Computed values

When PtRu [P4/nmm] is calculated with r2SCAN+SOC, the density of states N(E) averaged over approximately E_F ± 0.4 eV is 0.922 states/eV per atom.
We ran vdW-DF-cx on Pd-site W in Pd2Ti [I4/mmm] (site fraction 1/18) and found that its density of states N(E) averaged over approximately E_F ± 0.4 eV is 0.742 states/eV per atom.
We ran PBEsol on As-site Si in In7As2Sb5 [C2/m] (site fraction 1/6) (remark: doubtful: it relaxed to a cell whose proportions differ from the given one's by over 8%) and found that its density of states N(E) averaged over approximately E_F ± 0.4 eV is 0.531 states/eV per atom.
When a neutral Xe interstitial in Zn3AuSr4 [Pmm2] (periodic cell with 32 atoms) is calculated with r2SCAN+SOC, the density of states N(E) averaged over approximately E_F ± 0.4 eV is 0.720 states/eV per atom.